First-principles data

r²SCAN gives a Si₂Ge-back-bonded Ge dangling bond near the interface of SiO2 with strain-free Si0.25Ge0.75(001) (0.9 Å into the Si0.25Ge0.75 from interface 1) (remark: one site in one model; shallow levels aren't counted) a stable charge state at the VBM of Si0.25Ge0.75 of 0.00 e and a stable charge state for the Fermi level at the Si0.25Ge0.75 conduction band minimum of -1 e.
RPBE//r2SCAN+rVV10 gives the reaction HfCl* + F* + SiCl4(g) → HfCl2* + SiFCl3(g) at a top Hf atom (originally bonded to already come out onto the surface, 6.3 Å from its site, and has 6 F) on F-terminated m-HfO2(-111) (18.3 F nm⁻²) (in a rebuilt form of the surface, 1.31 nm² cell) (remark: not checked against measurements; the surface has many rebuilt forms, and lower ones may exist; the surface is metastable, as it has a lower form) a reaction energy of the ligand's uptake of -0.15 eV.
rev-vdW-DF2//r2SCAN+rVV10 predicts that the reaction MoOCl4 → MoOCl4* (between the inhibitors) at a full inhibitor layer of butanethiol (bound by BuSH → C4H9S* + ½ H2; 5.9 per nm²) on bare Mo(110) (1.54 nm² cell) (remark: not checked against measurements; the inhibitors move aside, over an unknown barrier; the top may be a constrained point on the way into the layer) has an E_TS relative to the separated reactants of 0.73 eV.
HSE06 ΔSCF on r2SCAN+rVV10 geometries predicts that a surface O atom (bonded to 2 H and 2 Zn; donating an H bond to F, donating an H bond to O; 0.1 Å below the adsorbate-free surface's top heavy atom) beside reacted MoF6 (turned into F6MoO (with O from the slab, on In and Zn)) on OH-terminated amorphous InGaZnO4 (6.9 OH nm⁻²) (coverage 0.86 per nm²) (remark: its lab check passed, but had no case like this; one small patch, and a learned potential made the glass; the surface is metastable, as it has a lower form; other products may be lower) has an O 1s BE (vs. E_vac of the adsorbate-free surface, one-point calibration to experiment) of 538.64 eV and an O 1s relative binding energy (substrate line set to zero) of 4.11 eV.